Computed values

| Formula | Symmetry | Case | Theory | Remark | Result |
|---|---|---|---|---|---|
| RuNi | P4/nmm | - | PBEsol | - | D(E) averaged from about 0.2 eV below to about 0.2 eV above E_F 1.289 states/eV per atom; mean magnitude of the group velocity on the Fermi surface 3.503 10⁵ m/s; isotropically averaged Drude plasma energy 6.951 eV; intraband plasma frequency ω_p (E ∥ ab) 7.388 eV; c-axis Drude plasma frequency 5.983 eV; product of resistivity and electron mean free path, averaged over directions 4.556 10⁻¹⁶ Ω m² |
| CaPtAl2 | R3m | - | BEEF-vdW | - | D(E) averaged from about 0.2 eV below to about 0.2 eV above E_F 0.408 states/eV per atom; mean magnitude of the group velocity on the Fermi surface 6.954 10⁵ m/s |
| InGa2Si | Pmmm | on the lattice of InGa2Al | HSE06 | doubtful: the k-mesh, or the interpolation on it, may be too coarse | D(E) averaged from about 0.2 eV below to about 0.2 eV above E_F 0.408 states/eV per atom; mean magnitude of the group velocity on the Fermi surface 9.458 10⁵ m/s |
| MgAu3 | I4/mmm | - | r²SCAN | - | D(E) averaged from about 0.2 eV below to about 0.2 eV above E_F 0.279 states/eV per atom; mean magnitude of the group velocity on the Fermi surface 12.33 10⁵ m/s; isotropically averaged Drude plasma energy 8.141 eV; intraband plasma frequency ω_p (E ∥ ab) 7.892 eV; c-axis Drude plasma frequency 8.617 eV; product of resistivity and electron mean free path, averaged over directions 9.515 10⁻¹⁶ Ω m² |
| C15 NbCr2 | - | - | r²SCAN | - | D(E) averaged from about 0.2 eV below to about 0.2 eV above E_F 0.996 states/eV per atom |
| MgZr3N4 | I4/mmm | - | PBEsol | - | D(E) averaged from about 0.2 eV below to about 0.2 eV above E_F 0.219 states/eV per atom; Hill shear modulus 173.2 GPa; Hill Young's modulus E_H 419.9 GPa; elastic modulus C11 526.2 GPa; elastic modulus C12 113.2 GPa; elastic modulus C13 106.2 GPa |
| Ag5Mg | R32 | - | HSE03 | - | D(E) averaged from about 0.2 eV below to about 0.2 eV above E_F 0.248 states/eV per atom |
| Hf3Sc2Zn | P4/mmm | - | r²SCAN | - | D(E) averaged from about 0.2 eV below to about 0.2 eV above E_F 1.100 states/eV per atom |
| Y3RuNi2 | P4/mmm | - | LDA | - | D(E) averaged from about 0.2 eV below to about 0.2 eV above E_F 0.553 states/eV per atom |
| Sc3As2S | P-3m1 | - | TM | - | D(E) averaged from about 0.2 eV below to about 0.2 eV above E_F 0.296 states/eV per atom |
| ScAgCd2 | Fm-3m | biaxially strained by +1.6% in the (111) plane, cell otherwise fixed | WC | - | D(E) averaged from about 0.2 eV below to about 0.2 eV above E_F 0.476 states/eV per atom; mean magnitude of the group velocity on the Fermi surface 5.564 10⁵ m/s |
| hcp iridium | P63/mmc | - | TM | - | D(E) averaged from about 0.2 eV below to about 0.2 eV above E_F 1.167 states/eV per atom; structural energy difference ΔE relative to the fcc phase 89.67 meV atom⁻¹ |
| CdAg2VS4 | I-4 | - | AM05 | - | D(E) averaged from about 0.2 eV below to about 0.2 eV above E_F 0.373 states/eV per atom; spin polarisation in the vicinity of the Fermi level 98.64 %; largest local spin magnetic moment μ_spin 1.005 μB |
| Au2AgCoIn2 | P-4m2 | - | LDA | not the ground state | D(E) averaged from about 0.2 eV below to about 0.2 eV above E_F 0.854 states/eV per atom; spin polarisation in the vicinity of the Fermi level -53.12 %; largest local spin magnetic moment μ_spin 1.566 μB |
| HfNb2WP4 | Pmm2 | - | LDA (VWN) | - | D(E) averaged from about 0.2 eV below to about 0.2 eV above E_F 0.358 states/eV per atom |
| Mo3Cu | Pm-3n | - | HSE06 | - | D(E) averaged from about 0.2 eV below to about 0.2 eV above E_F 0.693 states/eV per atom; Hill shear modulus 49.59 GPa; Hill Young's modulus E_H 139.7 GPa; elastic modulus C11 468.9 GPa; elastic modulus C12 145.3 GPa; elastic modulus C44 15.93 GPa |